{"compound": "amorphous InGaZnO4", "system": "O atom (bonded to 1 In and 2 Zn at 1.93 to 2.12 Å), defect-free, quenched sample 3", "method": "r²SCAN with semicore states", "remark": "such values missed their lab check; a learned potential made the glass", "¹⁷O quadrupole coupling C_Q (eQV_zz/h) [MHz]": 4.26}